DFT results

Formula, Space group, System, Theory, Remark, Density of states within about 0.2 eV of the Fermi energy [states/eV per atom]
rhombohedral In3BSb4, R-3m, at 6 GPa, r2SCAN, doubtful: it relaxed to a cell whose proportions differ from the given one's by over 8%, 0.455